When the reaction Ge-H* + Ru(EtCp)2 → Ge-Ru(EtCp)* + EtCpH (Ru(EtCp)2 = bis(ethylcyclopentadienyl)ruthenium) on OH/H-terminated Si₀.₅Ge₀.₅(100) (Si-OH and Ge-H on every dimer, alternating from side to side along the row) (1.22 nm² supercell) is calculated with r²SCAN+rVV10 (remark: one random arrangement of the alloy), the newly formed Ru-Ge bond length in the product is 2.48 angstrom.